Calculated properties

Task: estimate the PBEsol+SOC result for Ca₃IrO₆ (Fm3̄m, no. 225).
Answer: maximum spin magnetic moment on a single atom 0.021 μ_B